First-principles data

C49 hafnium disilicide (space group Cmcm, No. 63), r2SCAN-relaxed structure, c < a < b by r2SCAN → ballistic conductance per area (across the (001) plane) 0.409 ×10¹⁵ S/m², ballistic conductance per area (across the (100) plane) 0.356 ×10¹⁵ S/m², ballistic conductance per area (across the (010) plane) 0.221 ×10¹⁵ S/m², ballistic conductance per area (across the (110) plane) 0.351 ×10¹⁵ S/m², ballistic conductance per area (across the (101) plane) 0.379 ×10¹⁵ S/m², ballistic conductance per area (across the (011) plane) 0.402 ×10¹⁵ S/m²